DFT results

At the DFT-r2SCAN level, Cd2 S2 Se1 Te1 Zn2 (Aem2) shows a mass density of 5.137 g/cc, a mean nearest-neighbour distance of 2.463 angstrom, a lattice parameter a of 8.253 angstrom, a lattice constant b of 8.297 angstrom and a unit cell dimension c of 11.83 angstrom.
According to MS0, Bi1 Mn2 Pd12 Sb1 (I4/mmm) (spins ferromagnetic) has an electronic DOS in a window of about ±0.4 eV centered on the Fermi energy of 0.633 states/eV per atom, a DOS spin polarization near E_F of -4.80 % and a maximum local spin moment of 4.231 μ_B.
At the vdW-DF-cx level, As1 I1 Te1 (Cm) (Pm order with 50% unlike pairs) (remark: doubtful: it includes the strain energy of another functional's geometry) shows a total energy with respect to the P21/m-ordered phase of -10.30 meV per atom.
According to v2-sregTM, As1 Ni5 Tl1 (P4/mmm) has a reflectance at 589 nm of 60.16 %, a refractive index at a wavelength of 589 nm of 2.250, a 589 nm extinction coefficient of 3.468, a refractive index at a wavelength of 193 nm of 1.757 and a 193 nm extinction coefficient of 1.872.